Calculated properties

| formula | space group | case | method | result |
|---|---|---|---|---|
| N8 Si3 Zr3 | R3, #146 | - | GGA-PBE | cell parameter a 9.298 Å; cell parameter along the c axis 6.747 Å; theoretical density 4.635 g/cm3; mean nearest-neighbour (NN) spacing 1.814 Å; shortest N–neighbor distance in the first coordination shell 1.713 Å; largest N–ligand distance in the first coordination shell 1.983 Å |
| ordered Zr0.5Ti0.5SSe | P3m1, #156 | (0001) in-plane biaxial strain of -2% | PBE+D3(BJ) | cell parameter a 3.491 Å; cell parameter along the c axis 11.67 Å; theoretical density 4.868 g/cm3; mean nearest-neighbour (NN) spacing 2.514 Å; shortest Zr–neighbor distance in the first coordination shell 2.513 Å; largest Zr–ligand distance in the first coordination shell 2.658 Å |